Calculated properties

At the r2SCAN level, La and Ni on each other's sites in CaCu5-type LaNi5 in P6/mmm (charge: 0) shows a formation energy of a pair of neighbouring anti-site defects of 4.49 eV.

At the r2SCAN level, the potassium–lead anti-site defect pair in rhombohedral K2PbBe2F8 in #166 (charge: 0) shows a formation energy of a pair of neighbouring anti-site defects of 0.35 eV.

According to r2SCAN+U, the boron–iron anti-site defect pair in hexagonal Fe2BP3O12 in #176 (charge: 0) (remark: ends as another defect, in which an exchanged atom lies far from the site that it was given) has a formation energy of a pair of neighbouring anti-site defects of 4.29 eV.

At the r2SCAN level, Gd and Ir on each other's sites in Gd6IrO12 in R-3 (charge: 0) shows a formation energy of a pair of neighbouring anti-site defects of 2.38 eV.

According to r2SCAN, Ge and Zn on each other's sites in Pr2Zn6Ge3 in P-62m (charge: 0) has a formation energy of a pair of neighbouring anti-site defects of 0.91 eV.

At the r2SCAN level, the magnesium–scandium anti-site defect pair in orthorhombic Sc2Mg3Cu2 in #65 (charge: 0) shows a formation energy of a pair of neighbouring anti-site defects of 0.71 eV.

At the r2SCAN level, the beryllium–phosphorus anti-site defect pair in tetragonal BeP2 (beryllium diphosphide) in #92 (charge: 0) shows a formation energy of a pair of neighbouring anti-site defects of 3.22 eV.

At the r2SCAN level, the aluminum–gallium anti-site defect pair in orthorhombic Co6GaAl5 in #65 (charge: 0) shows a formation energy of a pair of neighbouring anti-site defects of -0.01 eV.

At the r2SCAN level, Al and In on each other's sites in InAlP2 in I-42d (charge: 0) shows a formation energy of a pair of neighbouring anti-site defects of 0.18 eV.

At the r2SCAN level, the tin–uranium anti-site defect pair in cubic U3Ni3Sn4 in #220 (charge: 0) shows a formation energy of a pair of neighbouring anti-site defects of 2.48 eV.

According to r2SCAN+rVV10, the niobium–antimony anti-site defect pair in triclinic NbSbF10 in #2 (charge: 0) has a formation energy of a pair of neighbouring anti-site defects of 0.35 eV.

At the r2SCAN level, the germanium–silicon anti-site defect pair in monoclinic ordered TiGe0.25Si0.75 in #11 (charge: 0) shows a formation energy of a pair of neighbouring anti-site defects of -0.03 eV.